First-principles data

a-In–Ga–Zn–O with cation ratio In:Ga:Zn = 1:2:1, In atom (bonded to 6 O; to 5 O without the defect; 3.18 Å from the defect) at interstitial H (charge -1; as a hydroxyl; nearest metals In at 2.7 Å, In at 2.9 Å, Ga at 3.1 Å, Ga at 3.2 Å and In at 3.2 Å) | DFT-r2SCAN (remark: such values missed their lab check, which had only other elements; a learned potential made the glass; metals trap two of the electrons, and in HSE06 such forms are almost never as stable as charge +1; includes a lasting rearrangement of the glass) | quadrupole coupling C_Q of ¹¹⁵In: 201 MHz | field-gradient asymmetry η: 0.66
non-crystalline In-Zn oxide of metal composition In:Zn = 5:1, In atom (bonded to 5 O at 2.08 to 2.24 Å), defect-free, quenched sample 5 | r2SCAN with semicore states (remark: such values missed their lab check, which had only other elements; a learned potential made the glass) | quadrupole coupling C_Q of ¹¹⁵In: 225 MHz
amorphous In-Zn oxide (In:Zn = 1:1), In atom (bonded to 6 O; 3.84 Å from the defect) at an O vacancy with one H 2.0 Å away (charge -1; as H on metal; the missing O was bonded to 3 In and 1 Zn; the metals nearest to the vacant site are Zn at 1.5 Å, In at 2.0 Å, In at 2.3 Å, In at 2.8 Å and In at 3.0 Å) | LAK on r2SCAN geometries (remark: such values missed their lab check, which had only other elements; a learned potential made the glass; it may ionize in a larger cell; metals trap two of the electrons, and in HSE06 such forms are almost never as stable as charge +1) | quadrupole coupling C_Q of ¹¹⁵In: 239 MHz
non-crystalline In-Zn oxide of metal composition In:Zn = 1:5, In atom (bonded to 5 O; 3.69 Å from the defect) at an O vacancy holding one H (charge -1; as H on metal; the missing O was bonded to 2 In and 2 Zn; nearest metals Zn at 1.8 Å, In at 2.3 Å, In at 2.4 Å, Zn at 2.7 Å and Zn at 3.6 Å) | DFT-r2SCAN (remark: such values missed their lab check, which had only other elements; a learned potential made the glass; it may ionize in a larger cell; metals trap two of the electrons, and in HSE06 such forms are almost never as stable as charge +1) | quadrupole coupling C_Q of ¹¹⁵In: 343 MHz | field-gradient asymmetry η: 0.64